DFT results

[DFT (PBEsol)] HfZrN2 in P-6m2, point defect W_Hf, site fraction 1/9: density of states within about 0.4 eV of the Fermi energy = 0.275 states/eV per atom
[MGGAC] CuAl2-type FeGe2: density of states within about 0.4 eV of the Fermi energy = 0.367 states/eV per atom, spin polarization near the Fermi level = -5.93 %, maximum spin magnetic moment on a single atom = 1.829 μ_B [experiment: ordered moment 1 μB (for Fe, 4.2 K, approximate)]
[DFT (PBEsol)] Hf2Ta3V2C7 in R3m, P substituting for C (site 3 of 7), 4.76% P: density of states within about 0.4 eV of the Fermi energy = 0.326 states/eV per atom
[DFT (r2SCAN)] UWN4 in P4/mmm: density of states within about 0.4 eV of the Fermi energy = 0.324 states/eV per atom
[PBEsol+U] gamma-TiAl in P4/mmm, point defect Gd_Ti, site fraction 1/16: density of states within about 0.4 eV of the Fermi energy = 0.898 states/eV per atom, spin polarization near the Fermi level = -0.39 %, total spin magnetic moment of the cell = 7.597 μ_B, maximum spin magnetic moment on a single atom = 7.032 μ_B
[DFT (r2SCAN)] Ta2RuFe3 in P6_3/mmc, point defect Ta_Ru[0], 36-atom host supercell: density of states within about 0.4 eV of the Fermi energy = 0.931 states/eV per atom, spin polarization near the Fermi level = 3.13 %, maximum spin magnetic moment on a single atom = 2.523 μ_B
[r2SCAN+rVV10+SOC] shandite-type Pd3Tl2S2, point defect Ge_Tl (8-fold site), site fraction 1/8: density of states within about 0.4 eV of the Fermi energy = 0.478 states/eV per atom
[EV93] HfPt3Se5Te3 in P3m1, point defect Va_Pt[0] (site 3 of 3), 36-atom host supercell: density of states within about 0.4 eV of the Fermi energy = 0.346 states/eV per atom
[HISS] TaSn2S4Se2 in P-3m1: density of states within about 0.4 eV of the Fermi energy = 0.183 states/eV per atom
[DFT (PBEsol)] Ba2Ti5O9 in P4/mmm, neutral Ba vacancy, 32-atom cell: density of states within about 0.4 eV of the Fermi energy = 0.359 states/eV per atom
[v2-sregTM] CaAuAl in P4/nmm, point defect Pb_Al, site fraction 1/8: density of states within about 0.4 eV of the Fermi energy = 0.442 states/eV per atom
[hybrid DFT (HSE06)] α-Sr2VO4, point defect Na_V, site fraction 1/5: density of states within about 0.4 eV of the Fermi energy = 0.051 states/eV per atom, spin polarization near the Fermi level = 96.54 %, total spin magnetic moment of the cell = 1 μ_B, maximum spin magnetic moment on a single atom = 0.222 μ_B
[HISS] Hf7TiC8 in P4/mmm: density of states within about 0.4 eV of the Fermi energy = 0.085 states/eV per atom
[r2SCAN+SOC] Hf10PtSb5 in C2, point defect Sb_Hf[0] (15-fold site), 32-atom host supercell: density of states within about 0.4 eV of the Fermi energy = 0.595 states/eV per atom
[r2SCAN+SOC] WPt3 in Pmmn, point defect W_Pt[0] (site 2 of 2), 32-atom host supercell: density of states within about 0.4 eV of the Fermi energy = 0.599 states/eV per atom
[r2SCAN+SOC] Nb3Au2 in I4/mmm, point defect Ag_Au, site fraction 1/10: density of states within about 0.4 eV of the Fermi energy = 0.627 states/eV per atom
[SOGGA] Ta4NbV3C8 in Pmm2, point defect Va_Ta[0] (site 2 of 3), 32-atom host supercell: density of states within about 0.4 eV of the Fermi energy = 0.355 states/eV per atom
[SOGGA] Pt3PdNi2Si6 in Pmm2: density of states within about 0.4 eV of the Fermi energy = 0.265 states/eV per atom
[DFT (PBEsol)] Ca2AgZn4Ge3 in P-4m2, point defect Zn_Ca[0], 30-atom host supercell: density of states within about 0.4 eV of the Fermi energy = 0.257 states/eV per atom
[mBEEF] V2Ru in I4/mmm: density of states within about 0.4 eV of the Fermi energy = 0.752 states/eV per atom
[r2SCAN+rVV10] D024 TiPd3 in P63/mmc, Cr substituting for Ti (site 1 of 2), 1 in 12: density of states within about 0.4 eV of the Fermi energy = 0.337 states/eV per atom, spin polarization near the Fermi level = 15.69 %, total spin magnetic moment of the cell = 3.586 μ_B, maximum spin magnetic moment on a single atom = 3.478 μ_B
[DFT (r2SCAN)] LaIr2SnSb in Cmme, point defect Ge_Sn, site fraction 1/6: density of states within about 0.4 eV of the Fermi energy = 0.566 states/eV per atom
[DFT (r2SCAN)] SrNiGe3 in I4mm, point defect Co_Ni, site fraction 1/5: density of states within about 0.4 eV of the Fermi energy = 0.339 states/eV per atom
[hybrid DFT (HSE06)] Y3CuAl3Ge2 in P31m: density of states within about 0.4 eV of the Fermi energy = 0.323 states/eV per atom